DFT results

HSE06-D3(BJ)//r2SCAN+rVV10 gives the reaction O-H* + Ta(NMe2)5 → O-Ta(NMe2)4* + HNMe2 (Ta(NMe2)5 = pentakis(dimethylamido)tantalum) at a full inhibitor layer of acetic acid (bound by AcOH + OH* → C2H3O2* + H2O; 3.4 per nm²) on a-SiO2 (4.1 OH/nm²) (surface cell area 1.45 nm²) (remark: not checked against measurements; one patch of a glass that a learned potential made; the slab has a lower form) a ΔE‡ relative to the separated reactants of 0.94 eV, an activation barrier from the adsorbed state of 1.64 eV, an ETS(inhibited) − ETS(uninhibited), each at its best site of 2.19 eV and an overall energy change of reaction from isolated reactants to isolated products of -0.03 eV.